{"compound": "La3Ag5Zn6", "space_group": "C2/m", "system": "neutral C interstitial, 28-atom cell", "method": "r²SCAN+D3(BJ)-ATM", "electronic DOS in a window of about ±0.4 eV centered on the Fermi energy [states/eV per atom]": 0.489}
{"compound": "KNa2P(010) slab", "space_group": "Pmmn", "system": "12.8 Å film", "method": "HSE", "calculated energy gap [eV]": 0.91}
{"compound": "Ca2YAgSe4", "space_group": "P2/m", "system": "neutral Ag vacancy, 32-atom cell, from the pure elements", "method": "AM05", "remark": "doubtful: it includes the strain energy of another functional's geometry", "ΔEf [eV]": 0.45}
{"compound": "PbCd3SSe3", "space_group": "Pmm2", "method": "r²SCAN", "a [angstrom]": 4.341, "unit-cell edge length b [angstrom]": 9.091, "c lattice constant [angstrom]": 6.139}
{"compound": "Ba8RhPtAg2", "space_group": "P2/m", "system": "neutral vacant Ag site (Va_Ag), 24-atom cell", "method": "HSE03", "electronic DOS in a window of about ±0.4 eV centered on the Fermi energy [states/eV per atom]": 0.617}
{"compound": "ScHf2NbO8", "space_group": "I-4", "system": "neutral vacant Hf site (Va_Hf) (4-fold site), 24-atom cell", "method": "GGA-PBEsol", "net spin magnetic moment per cell [μB]": 4, "maximum site-projected spin moment [μB]": 0.622}
{"compound": "Hf2Zr2VSe10", "space_group": "C2/m", "method": "r²SCAN+D3(BJ)", "calculated energy gap [eV]": 0.00}
{"compound": "AuCu4Sn3", "space_group": "Pmm2", "system": "Zn substituting for Au, 1 in 4", "method": "vdW-DF-cx", "remark": "doubtful: it includes the strain energy of another functional's geometry", "substitution energy [eV]": -0.03}
{"compound": "Ru2PtCuAl2", "space_group": "Cmmm", "method": "HSE", "calculated energy gap [eV]": 0.00}
{"compound": "BiSbSeTe2", "space_group": "R-3m", "system": "two-dimensional structure, 1 layer", "method": "HSE06+D3(BJ)", "remark": "doubtful: it includes the strain energy of another functional's geometry", "E_form [eV/atom]": -0.13}
{"compound": "MgRhZn", "system": "(001) film, about 14 Å thick (on the ordered crystal's own axes), with In for the outermost Mg", "method": "HSE", "electronic DOS in a window of about ±0.2 eV centered on the Fermi energy [states/eV per atom]": 0.314}
{"compound": "K2FeGeTe4", "space_group": "I-42m", "system": "Fe-site Ag (Ag_Fe), 1 in 4", "method": "r²SCAN", "net spin magnetic moment per cell [μB]": 13, "maximum site-projected spin moment [μB]": 3.612}
{"compound": "Nb2Sn3S6Se4", "space_group": "P1", "system": "Sn-site In (In_Sn) (next to 4 S and 2 Se), 1 in 6", "method": "r²SCAN+rVV10", "remark": "doubtful: it includes the strain energy of another functional's geometry", "substitution energy [eV]": -0.20}
{"compound": "Rh4CuNiAl6", "space_group": "C2/m", "method": "r²SCAN", "remark": "doubtful: the cells may differ in a second way, such as a distortion that only some of them made, so their differences needn't come from the stated change", "electronic DOS in a window of about ±0.4 eV centered on the Fermi energy [states/eV per atom]": 0.372}
{"compound": "Ca2PtAl3", "space_group": "R-3m", "method": "optB88-vdW", "remark": "doubtful: it includes the strain energy of another functional's geometry", "E_form [eV/atom]": -0.69}
{"compound": "MgVO3", "space_group": "Cmcm", "system": "vanadium-site Zn (Zn_V), 12.5% Zn", "method": "DD-r²SCANH", "remark": "doubtful", "calculated largest spacing between adjacent energy levels near the Fermi level [eV]": 2.451}
{"compound": "ordered GaTe0.5Se0.5", "system": "neutral vacant Te site (Va_Te) in a sheet, 32-atom cell", "method": "HSE", "conduction band minimum below the vacuum level [eV]": 4.05}
{"compound": "WGeSi", "space_group": "Fmm2", "method": "HSE", "electronic DOS in a window of about ±0.4 eV centered on the Fermi energy [states/eV per atom]": 0.104}
{"compound": "Ca2InGaPN", "space_group": "Imm2", "method": "MACE-MPA-0 (machine-learned potential)", "E_form [eV/atom]": -0.60}
{"compound": "BaGa2Al4(110) slab", "space_group": "Cmmm", "system": "8.6 Å film", "method": "HSE", "remark": "doubtful: it includes the strain energy of another functional's geometry", "surface energy per unit area [J/m^2]": 0.66}
{"compound": "ordered Mo0.5W0.5Pt2", "space_group": "Pmmn", "method": "GGA-PBEsol", "electronic DOS in a window of about ±0.4 eV centered on the Fermi energy [states/eV per atom]": 0.543}
{"compound": "Na2MgC2O6", "space_group": "R-3", "system": "B substituting for C, 1 in 8", "method": "r²SCAN", "net spin magnetic moment per cell [μB]": 1, "maximum site-projected spin moment [μB]": 0.281}
{"compound": "YAg2Al", "space_group": "Fm-3m", "system": "(110) surface, 11.9 Å film", "method": "HISS", "electronic DOS in a window of about ±0.2 eV centered on the Fermi energy [states/eV per atom]": 0.394}
{"compound": "rhombohedral BiAlO3", "space_group": "R3c", "system": "Al-site Ta (Ta_Al), 1 in 8", "method": "GGA-PBEsol", "remark": "doubtful: the cell may not be fully relaxed", "substitution energy [eV]": 2.87}